Calculated properties

Within DFT-PBE, CdZnGe₂O₆ (R3, No. 146) is found to have a volume per atom of 11.3 Å³/atom. AgAu₄In₅ (Pm, No. 6) was studied in DFT (LDA), where its volume per atom equals 20.5 Å³/atom.